Simulation summary

B3PW91 predicts that In2GaAlN4 [Amm2] (-1% uniaxial strain along [100]) has a theoretical minimum vertical band gap of 2.173 eV and a median optical transition energy E$_{med}$ of 8.156 eV.